Calculated properties

Calculations on the magnesium lutetium tantalum oxide Mg2LuTaO6 [R3] with hybrid DFT (HSE06) yield a V/N of 11 Å³ per atom.

With DFT (LDA), we obtain for tantalum monocarbide (TaC) [P6_3mc] (with the lattice vectors of TaN) a density of states within about 0.2 eV of the Fermi energy of 0.750 states/eV per atom.

Calculations on Sc4PdNi3 intermetallic [R-3m] with SOGGA yield a V/N of 16 Å³ per atom.

Calculations on Co4Ag3 [I4/mmm] with EAM (force field) yield a bulk modulus of 143 GPa.